First-principles data

vdW-DF-cx gives GaBNAs (space group No. 187) an electron effective mass of 0.19 m_e. optB88-vdW predicts that ordered Mo0.25W0.75S2 (space group No. 44) (+0.8% biaxial strain in the (001) plane) (remark: doubtful) has an electron effective mass of 0.58 m_e. PBEsol gives GeSi5C5Sn (space group No. 146) an electron effective mass of 0.33 m_e. PBEsol gives Ba2SrHf3O9 (space group No. 123) an electron effective mass of 0.47 m_e. rSCAN predicts that Sr2MgGe2O7 (space group P-421m) (+0.5% uniaxial strain along [001]) has an electron effective mass of 0.42 m_e. LDA predicts that La5YO9 (space group No. 146) (+3.6% biaxial strain in the (0001) plane) has an electron effective mass of 1.14 m_e. SCAN gives CsPbCl2Br perovskite (space group No. 123) (-3% uniaxial strain along [100], other dimensions held) an electron effective mass of 0.21 m_e. GFN1-xTB (tight binding) gives 2H-tungsten(IV) selenide (-1% uniaxial strain along [1-100]) (remark: doubtful) an electron effective mass of 0.55 m_e. PBEsol predicts that ordered Ga0.5Al0.5P0.875Sb0.125 (space group No. 6) (remark: doubtful) has an electron effective mass of 0.32 m_e. PBEsol gives InAl2PAs2 (space group No. 119) (at 2 GPa) (remark: doubtful) an electron effective mass of 0.33 m_e. PBE predicts that HfSi2O6 (space group No. 21) has an electron effective mass of 0.58 m_e. r2SCAN gives Sr2In2O5 (space group No. 46) (on the lattice of Ba2In2O5) an electron effective mass of 0.28 m_e. r2SCAN gives CaHf2O5 (space group No. 63) (-1.5% biaxial strain in the (001) plane) an electron effective mass of 0.50 m_e. PBE gives ordered Na0.5Li0.5AlO2 (space group No. 7) an electron effective mass of 0.45 m_e. Experiment gives Si3N4 (amorphous) an electron mass of 0.5 m_e (film, approximate value). PBEsol predicts that α-trisilicon tetranitride (+5.4% shear strain between [0001] and [1-100]) has an electron effective mass of 0.66 m_e. PW91 gives ordered W0.5Mo0.5SeTe (space group No. 187) an electron effective mass of 0.70 m_e. optB88-vdW predicts that Y3TaO7 (space group No. 63) (at 4 GPa) (remark: doubtful) has an electron effective mass of 0.95 m_e. r2SCAN gives Ga4AlNP4 (space group No. 160) an electron effective mass of 0.17 m_e. PBEsol predicts that RbKPtI6 (space group No. 216) (+1.5% uniaxial strain along [111], other dimensions held) (remark: doubtful: the gap is so narrow that the bands may be inverted) has an electron effective mass of 0.29 m_e. PBEsol gives ordered Cd0.5Zn0.5Ge2O5 (space group No. 38) an electron effective mass of 0.21 m_e. PBE gives La2YAl3O9 (space group No. 65) (+1% biaxial strain in the (001) plane) an electron effective mass of 0.54 m_e. PBE+D3(BJ) gives ScAgBr4 (space group P2/m) (-2.4% uniaxial strain along [001]) (remark: doubtful) an electron effective mass of 1.54 m_e. PBEsol predicts that cesium strontium bromide (CsSrBr3) (space group No. 62) (-1.5% uniaxial strain along [010]) has an electron effective mass of 0.34 m_e. RPBE predicts that ordered Pb2GeSe2Te0.5S0.5 (space group No. 38) (on the lattice of Pb4Sn2Se4TeS) has an electron effective mass of 1.10 m_e. PBE gives ordered CdSn0.5Ge0.5O3 (space group No. 146) an electron effective mass of 0.19 m_e. r²SCAN+D3(BJ) gives InPS2Te2 (space group C2) (-1% biaxial strain in the (001) plane) an electron effective mass of 0.42 m_e. PBE+D3(BJ) gives Sn4S7Se (space group Pm) (-1.5% uniaxial strain along [100]) an electron effective mass of 0.34 m_e. PBEsol predicts that In2ScAlO6 (space group No. 87) (at 4 GPa) has an electron effective mass of 0.18 m_e. GFN1-xTB (tight binding) predicts that WMoS2Se2 (space group Cm) (+1.5% biaxial strain in the (100) plane) (remark: doubtful: it relaxed to a cell whose proportions differ from the given one's by over 8%) has an electron effective mass of 0.88 m_e. PBE predicts that scheelite-type NaO4I (-3% biaxial strain in the (001) plane) has an electron effective mass of 0.52 m_e. LDA gives a two-dimensional crystal of MgSn2O3 (+2% uniaxial strain along a shortest lattice vector) an electron effective mass of 0.86 m_e. PBEsol predicts that ZnWO4 (space group P2/c) (+1% biaxial strain in the (001) plane, other dimensions held) has an electron effective mass of 1.21 m_e.